{"formula": "SrNiSi2", "case": "(11-20)-oriented film, about 10 Å thick (on the ordered crystal's own axes), with Pt for the outermost Ni", "xc": "r2SCAN meta-GGA", "theoretical band gap [eV]": 0.00}
{"formula": "In5P3S3", "sg": "Pm", "case": "selenium-on-phosphorus substitution (site 2 of 2), 1 in 9", "xc": "r2SCAN meta-GGA", "lattice constant a [Å]": 4.132, "lattice constant b [Å]": 12.37, "lattice constant c [Å]": 5.883, "mean distance from the doped site to its 4 nearest neighbours [Å]": 2.720, "change in volume per atom [%]": 2.125}
{"formula": "(010)-oriented CdHg4ZnS6 surface", "sg": "Cm", "case": "18.4 Å film", "xc": "SCAN+rVV10", "theoretical smallest direct gap [eV]": 0.756}
{"formula": "GeSi3C", "sg": "Cm", "case": "neutral carbon vacancy (next to 1 Ge and 3 Si), 40-atom cell", "xc": "r2SCAN meta-GGA", "mean outward shift of the defect site's first shell of neighbours [Å]": -0.284, "largest shift of a host atom [Å]": 1.666}